With r²SCAN, we obtain for tetragonal Cu$_{2}$NiAsS$_{4}$ (space group I$\bar{4}$2m) a nearest neighbours (Ni–S) of 2.23 Å, a nearest neighbours (Cu–S) of 2.28 Å and a nearest neighbours (As–S) of 2.30 Å.